Formula; Space group; System; Theory; Remark; Result
Pb2Zn5S4Se3; R3m; -; DFT (r2SCAN); -; volume 24.5 Å³ per atom
ordered ZnS₀.₇₅Te₀.₁₂₅Se₀.₁₂₅; #6; -; hybrid DFT (HSE06); -; "computed smallest direct gap 2.894 eV; median energy of the optical transitions 7.011 eV"
Bi₄Rh₃CoP₄; #1; -; DFT (r2SCAN); -; formation energy -0.38 eV per atom
UH2O4; Cmce; -; TASK; -; hole mass (harmonic mean over directions) 1.765 m_e
dimolybdenum boride; #162; -; SevenNet-l3i5 (machine-learned potential); -; "shear modulus (Hill average) 81.04 GPa; Young's modulus (Hill average) 222.6 GPa; elastic constant C11 383.7 GPa; elastic constant C12 227.7 GPa; elastic constant C13 254.7 GPa; elastic constant C33 399.1 GPa"
PbMg₂Se₂Te; #36; at the lattice parameters of Mg₂CdSe₂Te; DFT (LDA); -; computed smallest direct gap 1.970 eV
Na₃Ba₃As₂Bi; #189; 1.5 GPa; hybrid DFT (HSE06); -; "computed smallest direct gap 1.374 eV; hole mass (harmonic mean over directions) 0.310 m_e"
Sc2Pt2Al; Immm; -; DFT (PBEsol); -; formation energy -1.12 eV per atom
lithium nitridoferrate(II); #71; -; hybrid DFT (HSE06); doubtful: this method may have relaxed the cell to another structure than the given one; net magnetic moment 0.35 μB per atom
C₄H₈Cl₂N₈Zn; #14; -; HSE06+D3(BJ); -; computed band gap 5.91 eV
Zr6RuRh; I4/mmm; -3.6% biaxial strain in the (001) plane; OFR2; -; computed band gap 0.00 eV
Mg8Cu5AuGe2; C2/m; at 4 GPa; SevenNet-0 (machine-learned potential); -; volume 16.0 Å³ per atom